Simulation summary

rearranged form of bare β-Ga2O3(010), recoil ejection of O from the surface, PKA: outermost O with 2 O–Ga bonds to the surface, direction: outward normal, cell: 1.37 nm², temperature: 0 K by r2SCAN molecular dynamics (remark: not checked against measurements) -> outward E<sub>kin</sub> of O after escape (estimate for 8.276 eV recoil) 0.17 eV, outward E<sub>kin</sub> of O after escape (estimate for 9.161 eV recoil) 1.42 eV